We ran PBEsol ΔSCF on r²SCAN+rVV10 geometries on an N atom (in a molecule with no bond to the surface; bonded to 2 C and Si; one of 2 alike) of intact adsorbed SiH2(NEt2)2 on amorphous SiO2 with a surface Si-CH3 density of 4.1 nm⁻² (surface concentration Γ = 0.69 nm⁻²) (remark: not checked against measurements; one small patch, and a learned potential made the glass) and found that its core-level N 1s binding-energy shift (relative to N bonded to 2 C and Si in gaseous SiH2(NEt2)2) is -0.97 eV.